DFT results

Within DFT (r2SCAN), substitutional phosphorus on the oxygen site (P_{O}) in monoclinic HfO2 (O site with 3 Hf ligands, mean bond length 2.08 Å, net spin moment 1 μB when the charge is 0 and 0 μB when it is -1) (remark: one charge is never the lowest (negative U); such energies were too low in their lab check) is found to have a vertical emission energy for radiative electron capture at charge state 0 of 1.13 eV and an E_abs for electron photoemission to the conduction band from q = -1 (vertical) of 2.92 eV.
Within DD-r2SCAN, a defect pair of hydrogen in an interstitial position and a substitutional zinc atom (H_{i}–Zn_{Si}) in diamond cubic Si (total magnetic moment 1 μB for q = 0 and 0 μB for q = -1) (remark: such values missed their lab check) is found to have a vertical emission energy for radiative electron capture at charge state 0 of 0.76 eV and a Franck-Condon photoionization energy for hole release from charge 0 of 0.39 eV.